Computed values

formula & symmetry & case & method & result \\
\hline
YScTi2O7 & C2 & +2% uniaxial strain along [100], other dimensions held & DFT (PBEsol) & mean distance to the nearest neighbour 1.895 Å; shortest distance from Sc to its first shell of neighbours 2.095 Å; longest distance from Sc to its first shell of neighbours 2.205 Å \\
GeBi₂SeTe₃ & R3m & - & rev-vdW-DF2 & volume 30.2 Å³ per atom \\
PbFe2O3 & P21/m & - & PBE+U & computed gap between filled and empty bands at the mesh's k-points, which can be wider than the band gap (0 if under 0.1 eV) 2.49 eV \\
MoZrN₂ & P6̄m2 & - & DFT (PBEsol) & density of states within about 0.2 eV of the Fermi level 0.522 states/eV per atom; mean Fermi velocity 2.689 10⁵ m/s \\